Compound	Symmetry	Case	Method	Remark	Result	lab value
BaPdGe3	I4mm	uniaxially strained by -3% along [110], zero transverse strain	MS0	-	DOS within ~0.2 eV of E_F 0.355 states/eV per atom; E_strained − E_unstrained 7.538 meV/atom; uniaxial normal stress (compression negative) -4.229 GPa	-
InMnVCl6	P312	-	rMGGAC	-	DOS within ~0.2 eV of E_F 0.586 states/eV per atom; spin polarization near the Fermi level 99.92 %; max. atomic spin moment m_s 4.496 μB	-
Ca2AgZn3	R-3m	-	HSEsol+SOC	-	DOS within ~0.2 eV of E_F 0.454 states/eV per atom	-
Mg2Zr2Al	I4/mmm	-	r²SCAN+rVV10+SOC	-	DOS within ~0.2 eV of E_F 0.596 states/eV per atom	-
L12 Ni3Co	Pm-3m	-	LDA	-	DOS within ~0.2 eV of E_F 1.482 states/eV per atom; average v_F 2.222 10⁵ m/s; spin polarization near the Fermi level -78.19 %; max. atomic spin moment m_s 1.577 μB	Ni3Co (Fm-3m): ordered moment 1.9 μB (for Co, neutron diffraction)
BaPtCu	P-6m2	-	BLYP	-	DOS within ~0.2 eV of E_F 0.366 states/eV per atom; average v_F 6.496 10⁵ m/s	-
Zr2NbIr	Ama2	constrained to the Ta2NbIr lattice	GAM	-	DOS within ~0.2 eV of E_F 0.869 states/eV per atom	-
CaIrGaAl	R3m	-	r²SCAN+rVV10	-	DOS within ~0.2 eV of E_F 0.357 states/eV per atom; average v_F 5.988 10⁵ m/s	-
In4N3Sb	Pm	-	r²SCAN+SOC	-	DOS within ~0.2 eV of E_F 0.131 states/eV per atom	-
HfMoS3Te	P3m1	3 GPa	LDA	-	DOS within ~0.2 eV of E_F 0.644 states/eV per atom	-
BaPdSn	P63/mmc	-	LDA (VWN)	-	DOS within ~0.2 eV of E_F 1.048 states/eV per atom	-
L12 CrPd3	Pm-3m	-	PBEsol	not the ground state	DOS within ~0.2 eV of E_F 1.281 states/eV per atom; average v_F 2.425 10⁵ m/s; spin polarization near the Fermi level 58.40 %; max. atomic spin moment m_s 2.731 μB	-